{"compound": "O vacancy with added H near the interface of amorphous HfO2 on monolayer WS2", "system": "1.1 Å into the amorphous HfO2 from interface 1", "method": "r2SCAN+rVV10", "remark": "one site in one model; one charge is only metastable; the passivant doesn't stay bonded at the defect; the same calculation in HSE06 missed its lab check", "ε(+2/+1) − E_VBM (monolayer WS2) [eV]": -0.17}